Ta3P in P42/n, No. 86 by r2SCAN (remark: metallic, and in good metals electrons carry most of the heat) -> bulk over shear modulus 2.39, longitudinal sound speed 4.95 km/s, transverse sound speed 2.57 km/s, mean sound speed 2.87 km/s, Debye temperature 338 K, minimum lattice thermal conductivity 0.88 W/(m K)
SrLa3Cu4O10 in Pm, No. 6 by r2SCAN (remark: metallic, and in good metals electrons carry most of the heat) -> bulk over shear modulus 2.05, longitudinal sound speed 5.68 km/s, transverse sound speed 3.09 km/s, mean sound speed 3.45 km/s, Debye temperature 444 K, minimum lattice thermal conductivity 1.2 W/(m K)